gas-phase ion-pair formation e⁻ + AuCl(PMe3) → AuCl⁻ + PMe3⁺ + e⁻; CCSD(T)//ωB97X-D3(BJ) (remark: not checked against measurements); thermochemical threshold energy at 0 K: 8.83 eV